Calculated properties

MgGeB₂O₆ (space group #15) was studied in r2SCAN+SOC, where its valence spin splitting equals 0.00 meV, its valence spin splitting coefficient α equals 0.00 eV Å, its conduction spin splitting equals 0.00 meV and its conduction spin splitting coefficient α equals 0.00 eV Å.

AuNi₃La₂Sb₄ (space group #115) was studied in r2SCAN, where its reflectance (450 nm) equals 45 %, its reflectance (550 nm) equals 50 %, its reflectance (633 nm) equals 52 % and its reflectance (650 nm) equals 52 %.